Simulation summary

At the PBE+D3 level, SnSi3O8 (space group P2) shows an electron band mass of 0.35 mₑ.